Simulation summary

We ran HSE06 on r2SCAN geometries on an O atom (bonded to 1 In and 2 Ga; 2.88 Å from the defect) at an O vacancy holding two H (charge +2; as one H on metal and a hydroxyl; the missing O was bonded to 2 In and 1 Ga; nearest metals Ga at 1.8 Å, In at 2.3 Å, In at 2.4 Å, Ga at 3.2 Å and In at 3.4 Å) in a-InGaZnO4 at a low density of 5.24 g/cm³ (remark: such values missed their lab check; a learned potential made the glass) and found that its NQCC C_Q for ¹⁷O is 5.07 MHz.